Crystal & Space group & Case & Functional & Remark & Result \\
\hline
GaVO$_4$ (gallium vanadate) & Pnc2, #30 & on the lattice of GaNbO4 & HSE06 & - & computed minimum vertical band gap 3.176 eV \\
NbNi2 & P63/mmc & -3% biaxial strain in the (0001) plane & SCAN+rVV10 & - & computed E$_{gap}$ 0.00 eV \\
Cr$_2$Ir & Fd$\bar{3}$m, #227 & - & r2SCAN+rVV10 & - & density of states within about 0.2 eV of the Fermi energy 0.680 states/eV per atom \\
K$_2$PdS$_2$ & Cmc2$_1$, #36 & - & r2SCAN & - & K$_0$ 37 GPa \\
MnFe$_2$Ga$_3$ & Cmmm, #65 & - & PET-OMat-S (machine-learned potential) & - & K$_0$ 105 GPa \\
Cd$_5$Hg$_3$S$_8$ & P3m1, #156 & - & r2SCAN & - & harmonic mean of the directional hole effective masses 0.302 m_0 \\
MnGaGe & P4/nmm, #129 & +1.2% biaxial strain in the (001) plane & CHGNet 0.3.0 (machine-learned potential) & doubtful: it relaxed to a cell whose proportions differ from the given one's by over 8% & cell volume per atom 15.8 A^3/atom \\
ZrVMoGa$_4$ & I$\bar{4}$m2, #119 & - & PET-OMAD-S (machine-learned potential) & - & formation energy -0.41 eV atom⁻¹ \\